Formula	System	Functional	Remark	Result
dimerized Si(100)-(2×1) with one terminal Si-F bond per dimer atom	etch step (*Si)SnF3 + HF(g) → *SiH + SnF4(g) (HF breaking the last Sn-Si back bond; once the site has reacted with 2 F2; Sn in place of the reacting Si atom), simulation cell of 1.18 nm²	HSE06-D3(BJ)//r2SCAN+rVV10	its k-points omit Γ, so the gap may be too wide	calculated gap of the thin slab with its surface states (before the step) 2.09 eV; highest occupied level of the slab (before the step, relative to vacuum) -7.54 eV; lowest unoccupied level of the slab (before the step, relative to vacuum) -5.46 eV; calculated gap of the thin slab with its surface states (at the transition state) 2.06 eV
β-Si3N4(0001) with surface group densities of 6.0 nm⁻² for NH2 and 6.0 nm⁻² for NH	etch step (*N)2(*NH)SiH + HF(g) + H2O(g) → (*N)2SiHF···*NH2 + H2O(g) (HF adding across the Si-N back bond (to *NH), with H2O as the proton's relay), simulation cell of 1.50 nm²	r2SCAN+rVV10	-	calculated gap of the thin slab with its surface states (before the step) 3.80 eV; calculated gap of the thin slab with its surface states (at the transition state) 4.23 eV; calculated gap of the thin slab with its surface states (after the step, with any gaseous product gone) 3.79 eV
SiO2(101) surface in the α-cristobalite phase with a silanol number of 4.9 OH/nm² (single silanols)	etch step (*NH)(*O)2SiF + CH3F(g) → (*NH)(*O)SiF2 + *OCH3 (CH3F breaking the Si-O back bond; NH in place of one of the site's O neighbours), simulation cell of 1.63 nm²	HSE06-D3(BJ)//r2SCAN+rVV10	-	calculated gap of the thin slab with its surface states (before the step) 6.91 eV; highest occupied level of the slab (before the step, relative to vacuum) -8.25 eV; lowest unoccupied level of the slab (before the step, relative to vacuum) -1.34 eV; calculated gap of the thin slab with its surface states (at the transition state) 3.01 eV; calculated gap of the thin slab with its surface states (with the products adsorbed) 6.76 eV